Simulation summary

## Li4Mo3O8 [C2]
r2SCAN+U results
crystal density: 4.55 g/cm3
energy above the lowest-energy combination of other phases: 68 meV per atom

## ScAlCO [R-3m]
hybrid DFT (HSE06) results
computed smallest direct gap: 2.42 eV